{"formula": "face-centered cubic titanium(110) surface", "case": "17.2 Å thick", "xc": "r2SCAN", "D(E) averaged from about 0.2 eV below to about 0.2 eV above E_F [states/eV per atom]": 1.429}
{"formula": "L10 MnGa", "sg": "P4/mmm", "xc": "PBE", "D(E) averaged from about 0.2 eV below to about 0.2 eV above E_F [states/eV per atom]": 0.470, "Fermi velocity averaged over the Fermi surface [10⁵ m/s]": 5.193, "spin polarization near the Fermi level [%]": -28.12, "largest atomic spin magnetic moment [Bohr magnetons]": 2.473}
{"formula": "tetragonal Li2HgI4", "sg": "P-42m", "xc": "PBE", "remark": "doubtful", "m_e* [mₑ]": 0.29}
{"formula": "SnPt2S6", "case": "bromine substitutional on sulfur (next to 1 Pt and 2 Sn) in a sheet, substituted fraction x = 1/18", "xc": "HSE03", "IP [eV]": 5.79}